DFT results

According to DFT-r2SCAN, GaMg3Ca4 [P4/mmm] has a bulk modulus of 30 GPa.